compound & system & functional & remark & initial-state O 1s binding-energy shift (relative to its element's mean in the defect-free film) [eV] & initial-state O 1s binding-energy shift (relative to the same atom without the defect) [eV] \\
\hline
InGaZnO4 (amorphous) & O atom (bonded to 2 Ga and 1 Zn; to 2 Ga and 2 Zn without the defect; 2.70 Å from the defect) at an O vacancy holding one H (charge +1; as H on metal; the missing O was bonded to 1 In and 2 Ga; nearest metals Ga at 1.9 Å, Ga at 2.1 Å, In at 2.3 Å, Zn at 2.8 Å and Zn at 3.1 Å) & DFT-r2SCAN & not checked against measurements; a learned potential made the glass; includes a lasting rearrangement of the glass; without the cell's charged background, about 0.2 eV higher per unit of positive charge; with the core hole its sign may differ & -0.39 & -0.29 \\